Calculated properties

At the r²SCAN+SOC level, n-type conduction in half-Heusler ErNiSb (space group F-43m) (remark: The undoped crystal's own electrons and holes change the coefficient by 10 μV/K or more up to 10¹⁹ per cm³ at 600 K and up to 10²⁰ at 900 K, and the second set's often at heavier doping and lower temperature too. Those values, of which some even have their sign reversed, hang on the gap, and on giving electrons and holes the same relaxation time. In the DFT code and without spin-orbit coupling, HSE06 gives these bands a gap of 0.42 eV) shows a S (600 K, doping 1e+18 cm⁻³) of 0 μV K⁻¹, a S (600 K, doping 1e+19 cm⁻³) of -341 μV K⁻¹, a S (600 K, doping 1e+20 cm⁻³) of -290 μV K⁻¹ and a S (600 K, doping 1e+21 cm⁻³) of -110 μV K⁻¹.
According to HSE06, n-type conduction in PbFCl-type NdSF has a S (600 K, doping 1e+18 cm⁻³) of -472 μV K⁻¹, a S (600 K, doping 1e+19 cm⁻³) of -277 μV K⁻¹ and a S (600 K, doping 1e+20 cm⁻³) of -108 μV K⁻¹.